With DFT (LDA), we obtain for WVSn₂S₈ (C2/m) (uniaxial strain ε = +0.75% along [010]) a DOS within ~0.4 eV of EF of 0.468 states/eV per atom.
Calculations on CaSnO3 (R-3) (at 9 GPa) with DFT-PBEsol yield an effective mass of electrons of 0.38 m0.
With DFT-PBE, we obtain for VNbCN (R3m) a DOS within ~0.2 eV of EF of 0.443 states/eV per atom and a mean Fermi speed of 4.453 10⁵ m/s.
Calculations on CaSrHfSnO6 (Pmmm) with MACE-MPA-0 (machine-learned potential) yield a heat of formation of -2.88 eV/atom.